First-principles data

## Nb2Ir2GaBi [No. 43], Pd incorporated on the Ir sublattice, site fraction 1/8
r²SCAN+rVV10 results
remark: doubtful: it includes the strain energy of another functional's geometry
substitution energy E_sub: 1.34 eV

## Rb3SbF6 [No. 146], Hf incorporated on the Sb sublattice, site fraction 1/4
AM05 results
remark: doubtful: it includes the strain energy of another functional's geometry
substitution energy E_sub: -4.76 eV

## Ba3Ru2BiO9 [P-3m1], N substituting for O (next to 1 Ru), 1 in 18
PBEsol results
substitution energy E_sub: 3.46 eV

## Mg3In2Sn3 [No. 2], Bi incorporated on the Sn sublattice (next to 4 In, 6 Mg and 2 Sn), site fraction 1/12
PBEsol results
substitution energy E_sub: 0.10 eV

## ordered PtS0.8SeTe0.2 [No. 156], In incorporated on the Pt sublattice (site 3 of 5), site fraction 1/15
SevenNet-l3i5+D3(BJ) (machine-learned potential) results
substitution energy E_sub: 0.01 eV

## AgMnTiS4 [No. 74], Zr incorporated on the Ti sublattice, site fraction 1/4
MACE-MPA-0 (machine-learned potential) results
substitution energy E_sub: -0.50 eV

## CeMo2CSi2 [No. 123], Al incorporated on the Si sublattice, site fraction 1/8
r²SCAN results
substitution energy E_sub: 0.59 eV

## ordered Sn0.5Ge0.5SSe [No. 11], Si incorporated on the Sn sublattice, site fraction 1/4
MACE-MPA-0 (machine-learned potential) results
remark: doubtful: it includes the strain energy of another functional's geometry
substitution energy E_sub: 0.02 eV

## MoRu3Al2 [No. 123], Ge incorporated on the Al sublattice, site fraction 1/8
HSE06 results
substitution energy E_sub: 0.77 eV

## Ba5Sb4 [P21/c], Ra substituting for Ba (site 1 of 3), 1 in 20
HSE06 results
remark: doubtful: it includes the strain energy of another functional's geometry
substitution energy E_sub: 0.36 eV

## NbAs2 [No. 12], Zr incorporated on the Nb sublattice, site fraction 1/16
PBEsol results
substitution energy E_sub: -0.46 eV

## In2AlAs3 [No. 8], Cd incorporated on the Al sublattice, site fraction 1/5
LDA results
remark: doubtful: it includes the strain energy of another functional's geometry
substitution energy E_sub: 1.31 eV